{"formula": "SiN(CH3)2* + H* → HN(CH3)2* + Si* on CoSi2 (111), Si-terminated surface", "xc": "rev-vdW-DF2", "N-Si distance in the transition state (breaking bond) [Å]": 3.23, "N-H distance in the transition state (forming bond) [Å]": 1.58, "magnitude of the transition state's imaginary frequency (rigid slab) [cm-1]": 874, "net Bader charge on the adsorbate in the transition state [e]": -0.32, "zero-point correction to the forward barrier [eV]": -0.10}